| Formula | Case | Theory | Remark | Harmonic vibrational frequency (intensity-weighted average) [1/cm] |
|---|---|---|---|---|
| α-cristobalite SiO₂(101) surface with 4.9 NH₂/nm² | band of the antisymmetric N-H stretch of NH2 bonded to Si (4 modes per cell) at the reacting site after the step N-H* + HfCl4 → N-HfCl3* + HCl, 1.6 nm² cell | rev-vdW-DF2 | such values missed their lab check in r2SCAN+rVV10; one of several forms of this termination; the product may have lower forms | 3466 |
| bare Si(100), with buckled dimers (p(2×2)) | band of the rock of CH3 bonded to Si (the highest in wavenumber of 3 such; 3 modes per cell) at the reacting site after the step SiMe3(NMe2) → SiMe3* + NMe2*, 1.2 nm² cell | rev-vdW-DF2 | the product may have lower forms | 826 |